First-principles data

Q: What does r2SCAN meta-GGA give for an In atom (bonded to 6 O; 3.64 Å from the defect) at interstitial H (charge -1; as H on metal; nearest metals In at 1.8 Å, In at 1.9 Å, In at 2.6 Å, Zn at 3.2 Å and In at 3.6 Å) in amorphous InGaZnO₄ generated with a cooling rate of 270 K/ps (remark: such values missed their lab check, which had only other elements; a learned potential made the glass; usually not the lowest form at this charge)?
A: The ¹¹⁵In NQCC (C_Q) is -118 MHz and the quadrupolar asymmetry is 0.68.